Computed values

Calculations on Ca on Ga's site in wurtzite GaN (P63mc) (charge +1, spin 1, about Cs symmetry, nucleus: Ga with 4 N at 1.93 to 1.95 Å, 4.68 Å from the atom with the most spin, mean of 2 alike) with PBEsol on HSE06 geometries yield a ∫(ρ↑ − ρ↓) dV over the atom's Voronoi cell of 0.003 electrons.
With r2SCAN on HSE06 geometries, we obtain for a hafnium vacancy defect adjacent to a tungsten dopant on a hafnium site in ordered Hf0.5Zr0.5O2 (Pc, monoclinic) (polar orthorhombic phase, Hf and Zr in alternate (001) planes, charge -3, spin 1/2, about C1 symmetry, nucleus: Zr with 7 O at 2.03 to 2.26 Å, 3.42 Å from the atom with the most spin) a ∫(ρ↑ − ρ↓) dV over the atom's Voronoi cell of 0.010 electrons.
With r2SCAN on HSE06 geometries, we obtain for La on Hf's site in HfSiO4 (I41/amd) (charge +1, spin 1, about C1 symmetry, nucleus: Hf with 8 O at 2.04 to 2.29 Å, 2.08 Å from the atom with the most spin, mean of 2 alike) (remark: the defect's images may have set the spin's place) a ∫(ρ↑ − ρ↓) dV over the atom's Voronoi cell of -0.011 electrons.
With PBEsol on HSE06 geometries, we obtain for a magnesium dopant on a gallium site adjacent to a magnesium dopant on a gallium site in 3C-GaP (charge -1, spin 1/2, about C2v symmetry, nucleus: Ga with 4 P at 2.33 to 2.37 Å, 4.47 Å from the atom with the most spin, mean of 4 alike) (remark: probably depends on the cell's size) a ∫(ρ↑ − ρ↓) dV over the atom's Voronoi cell of 0.001 electrons.
With DD-PBE0 on HSE06 geometries, we obtain for a phosphorus dopant on a carbon site adjacent to a fluorine dopant on a carbon site in 4H-SiC (P63mc, hexagonal) (4H polytype, charge +1, spin 1/2, on the quasi-cubic site of C and the quasi-cubic site of C, about C1 symmetry, nucleus: Si with 4 C at 1.87 to 1.90 Å, 2.98 Å from the atom with the most spin) a ∫(ρ↑ − ρ↓) dV over the atom's Voronoi cell of 0.017 electrons.
With r2SCAN on HSE06 geometries, we obtain for a lanthanum vacancy defect adjacent to a fluorine dopant on an oxygen site in A-La2O3 (charge -3, spin 1/2, on the O site with 4 La at a mean 2.39 Å, about Cs symmetry, nucleus: La with 7 O at 2.35 to 2.80 Å, 3.76 Å from the atom with the most spin, mean of 2 alike) a ∫(ρ↑ − ρ↓) dV over the atom's Voronoi cell of 0.064 electrons.
With r2SCAN on HSE06 geometries, we obtain for a silicon dopant on a gallium site adjacent to an oxygen dopant on an arsenic site in zinc blende GaAs (F-43m, cubic) (charge +1, spin 1/2, about C1 symmetry, nucleus: Si with 1 O at 1.62 Å and 3 As at 2.38 to 2.48 Å, part of the defect, 3.96 Å from the atom with the most spin) (remark: this charge is never the stable one) a ∫(ρ↑ − ρ↓) dV over the atom's Voronoi cell of 0.012 electrons.
Calculations on nickel in an interstitial position adjacent to substitutional indium in c-Si (charge 0, spin 1/2, about Cs symmetry, nucleus: In with 4 Si at 2.48 to 2.68 Å and 1 Ni at 2.53 Å, part of the defect, 2.53 Å from the atom with the most spin) with r2SCAN on HSE06 geometries yield a ∫(ρ↑ − ρ↓) dV over the atom's Voronoi cell of 0.099 electrons.
With r2SCAN on HSE06 geometries, we obtain for a gallium dopant on a phosphorus site in cubic InP (F-43m, cubic) (charge -1, spin 1/2, about C1 symmetry, nucleus: P with 4 In at 2.56 to 2.58 Å, 4.21 Å from the atom with the most spin) a ∫(ρ↑ − ρ↓) dV over the atom's Voronoi cell of 0.067 electrons.
With HSE06, we obtain for fluorine in an interstitial position adjacent to a chlorine dopant on an oxygen site in m-ZrO2 (charge -1, spin 1/2, on the O site with 3 Zr at a mean 2.09 Å, about C1 symmetry, nucleus: Zr with 6 O at 2.12 to 2.30 Å and 1 Cl at 2.48 Å, with the most spin) a ∫(ρ↑ − ρ↓) dV over the atom's Voronoi cell of 0.442 electrons, a s-orbital spin population in the atom's PAW sphere of 0.035 electrons, a Np↑ − Np↓ in the atom's PAW sphere of -0.001 electrons and a Nd↑ − Nd↓ in the atom's PAW sphere of 0.329 electrons.
With PBEsol on HSE06 geometries, we obtain for F on O's site next to Hf on Ge's site in α-quartz GeO2 (P3121) (charge 0, spin 1/2, about C1 symmetry, nucleus: F with 1 Hf at 1.97 Å, part of the defect, 2.41 Å from the atom with the most spin) (remark: this charge is never the stable one) a ∫(ρ↑ − ρ↓) dV over the atom's Voronoi cell of 0.109 electrons.
Calculations on manganese in an interstitial position in zinc blende Si0.5Ge0.5 (F-43m, cubic) (an ordered alloy, charge +1, spin 2, about C3v symmetry, nucleus: Ge with 4 Si at 2.40 to 2.46 Å and 1 Mn at 2.81 Å, 2.81 Å from the atom with the most spin, mean of 3 alike) with r2SCAN on HSE06 geometries yield a ∫(ρ↑ − ρ↓) dV over the atom's Voronoi cell of 0.029 electrons.